According to DFT (LDA), MgO$_{6}$Sn$_{2}$Zn (#146) (in the unit cell of MgZnGe$_{2}$O$_{6}$) has an average nearest-neighbor distance of 1.914 angstrom and an average distance from the Sn site to its 6 nearest neighbors of 1.998 angstrom.

At the DFT-PBE level, Na$_{2}$OSe (#157) (in the unit cell of Na$_{2}$SO) shows an average nearest-neighbor distance of 2.094 angstrom and an average Se-site bond length (first coordination sphere) of 1.874 angstrom.

According to DFT-PBEsol, a sheet of BiSbSTe2 (+3% biaxial strain in its plane) has an average nearest-neighbor distance of 2.976 angstrom, an out-of-plane distance between the outermost atoms of 6.673 angstrom, a minimum first-shell coordination distance d$_{min}$ of S of 2.930 angstrom and a longest S–X distance (X = first-shell neighbor) of 2.991 angstrom.

At the DFT-PBEsol level, GaN$_{3}$Sc$_{2}$ (#139) (under uniaxial strain of -3.6% in the [001] direction, other dimensions fixed) shows an average nearest-neighbor distance of 2.074 angstrom, a minimum first-shell coordination distance d$_{min}$ of N of 2.071 angstrom and a longest N–X distance (X = first-shell neighbor) of 2.211 angstrom.

At the DFT-PBEsol level, AlGaInN$_{3}$ (#9) (+2.4% (100) biaxial strain, out-of-plane dimension fixed) shows an average nearest-neighbor distance of 1.971 angstrom, a minimum first-shell coordination distance d$_{min}$ of N of 1.914 angstrom and a longest N–X distance (X = first-shell neighbor) of 2.199 angstrom.

At the DFT-PBEsol level, Br$_{6}$CdPbRb$_{2}$ (#123) (in the unit cell of Rb$_{2}$PbCdCl$_{6}$) shows an average nearest-neighbor distance of 2.863 angstrom and an average Br-site bond length (first coordination sphere) of 2.689 angstrom.

At the DFT-PBEsol level, zinc-blende InAs (F-43m) (-3% biaxial strain in the (001) plane, other dimensions held) shows an average nearest-neighbor distance of 2.584 angstrom, a minimum first-shell coordination distance d$_{min}$ of In of 2.584 angstrom and a longest In–X distance (X = first-shell neighbor) of 2.584 angstrom.

At the DFT-PBE level, Cd$_{2}$SeTe (#160) (+2% (0001) biaxial strain, out-of-plane dimension fixed) shows an average nearest-neighbor distance of 2.761 angstrom, a minimum first-shell coordination distance d$_{min}$ of Cd of 2.701 angstrom and a longest Cd–X distance (X = first-shell neighbor) of 2.887 angstrom.

At the DFT-PBEsol level, H$_{2}$O$_{3}$PRbTe (#8) (in the unit cell of KH$_{2}$PO$_{3}$Te) shows an average nearest-neighbor distance of 1.572 angstrom and an average distance from the Rb site to its 4 nearest neighbors of 2.989 angstrom.

At the DFT-PBEsol level, C$_{2}$N$_{3}$Zr$_{5}$ (#166) (shear strain of +1.5% between the [11$\bar{2}$0] and [1$\bar{1}$00] directions) shows an average nearest-neighbor distance of 2.277 angstrom, a minimum first-shell coordination distance d$_{min}$ of C of 2.267 angstrom and a longest C–X distance (X = first-shell neighbor) of 2.344 angstrom.

At the DFT-PBE level, a sheet of HgZnBr4 (on the lattice of HgZnCl4) shows an average nearest-neighbor distance of 2.659 angstrom, an out-of-plane distance between the outermost atoms of 3.339 angstrom and an average Br-site bond length (first coordination sphere) of 2.675 angstrom.

According to DFT-PBE, In$_{6}$N$_{8}$SnZn (#156) (in the unit cell of ZnIn$_{6}$GeN$_{8}$) has an average nearest-neighbor distance of 2.082 angstrom and an average distance from the Sn site to its 4 nearest neighbors of 2.078 angstrom.

At the DFT-PBEsol level, tin dioxide (#136) (in the unit cell of VO$_{2}$) shows an average nearest-neighbor distance of 1.903 angstrom and an average distance from the Sn site to its 6 nearest neighbors of 1.913 angstrom.

At the DFT-PBEsol level, AsTe (#225) (+1% (111) biaxial strain, out-of-plane dimension fixed) shows an average nearest-neighbor distance of 2.938 angstrom, a minimum first-shell coordination distance d$_{min}$ of As of 2.938 angstrom and a longest As–X distance (X = first-shell neighbor) of 2.938 angstrom.

At the DFT-PBEsol level, BrClCsIPb (#47) (shear strain of +4.5% between the [010] and [100] directions) shows an average nearest-neighbor distance of 3.137 angstrom, a minimum first-shell coordination distance d$_{min}$ of Cl of 2.802 angstrom and a longest Cl–X distance (X = first-shell neighbor) of 2.802 angstrom.

According to DFT-PBEsol, a sheet of GeYSbTe4 has an average nearest-neighbor distance of 2.930 angstrom, an out-of-plane distance between the outermost atoms of 11.26 angstrom, a lattice constant a of 4.164 angstrom and an average distance from the Y site to its 6 nearest neighbors of 3.041 angstrom.